According to rev-vdW-DF2//r2SCAN+rVV10, the reaction O-Zr(NMe2)3* + OH → O-Zr(NMe2)2(NMeCH2)* + H2O (hydrogen abstraction by a radical; following O-H* + Zr(NMe2)4 → O-Zr(NMe2)3* + HNMe2; the grafted Zr is bonded to one O and one OH of the surface) on low-cristobalite SiO2(101) with 4.9 single silanol groups per square nanometre (1.63 nm² surface cell) (remark: not checked against measurements; the starting surface has a lower form) has a ΔE_rxn from the separated reactants to the separated products of -1.55 eV, a ΔE_rxn from the separated reactants to the adsorbed products, prior to desorption of -1.75 eV and an energy cost of desorbing the gaseous product from the surface of 0.19 eV.